Calculated properties

Crystal, Case, Functional, Result
gaseous TiCl4(PH3), name: tetrachloro(phosphine)titanium, ωB97X-D3(BJ), charge on the Ti atom from Hirshfeld population analysis (HPA) 0.34 e; lowest Cl Hirshfeld atomic charge -0.15 e; maximum Hirshfeld partial charge among the Cl atoms -0.14 e; Hirshfeld partial charge on the phosphine ligand 0.23 e
gaseous Ti(OMe)⁻, "triplet, anion of: methoxotitanium", ωB97X-D3(BJ), charge on the Ti atom from Hirshfeld population analysis (HPA) -0.58 e; Hirshfeld charge on the methoxy ligand -0.42 e; Hirshfeld spin on Ti 1.97; Hirshfeld spin on the OMe ligand 0.03
gaseous Ti(NH2)(NMe2)2, name: amidobis(dimethylamido)titanium, ωB97X-D3(BJ), charge on the Ti atom from Hirshfeld population analysis (HPA) 0.46 e; q_Hirshfeld(NH2 ligand) -0.20 e; Hirshfeld partial charge on each N(CH3)2 ligand -0.13 e; Hirshfeld spin on Ti 0.99; Hirshfeld spin on NH2 0.00; ρ_spin(Hirshfeld) per NMe₂ ligand 0.00
gaseous TiCl4, name: titanium tetrachloride, ωB97X-D3(BJ), charge on the Ti atom from Hirshfeld population analysis (HPA) 0.42 e; Hirshfeld net atomic charge on each chlorine -0.10 e
gaseous Ti(vinyl)4⁻, "doublet, anion of: tetravinyltitanium", ωB97X-D3(BJ), charge on the Ti atom from Hirshfeld population analysis (HPA) 0.43 e; Hirshfeld charge on each vinyl ligand -0.36 e; Hirshfeld spin on Ti 0.83; Hirshfeld spin population on each vinyl ligand 0.04
gaseous TiHF2⁻, "triplet, anion of: difluorohydridotitanium", ωB97X-D3(BJ), charge on the Ti atom from Hirshfeld population analysis (HPA) 0.04 e; charge on the H atom from Hirshfeld population analysis (HPA) -0.28 e; Hirshfeld net atomic charge on each fluorine -0.38 e; Hirshfeld spin on Ti 1.94; Hirshfeld spin on H 0.03; Hirshfeld spin population per F atom 0.01
gaseous TiCl2I⁺, "singlet, cation of: dichloroiodotitanium", ωB97X-D3(BJ), charge on the Ti atom from Hirshfeld population analysis (HPA) 0.69 e; Hirshfeld net atomic charge on each chlorine 0.04 e; charge on the I atom from Hirshfeld population analysis (HPA) 0.23 e
gaseous TiCl2I⁻, "triplet, anion of: dichloroiodotitanium", ωB97X-D3(BJ), charge on the Ti atom from Hirshfeld population analysis (HPA) 0.14 e; Hirshfeld net atomic charge on each chlorine -0.36 e; charge on the I atom from Hirshfeld population analysis (HPA) -0.40 e; Hirshfeld spin on Ti 1.88; Hirshfeld spin population per Cl atom 0.02; Hirshfeld spin on I 0.06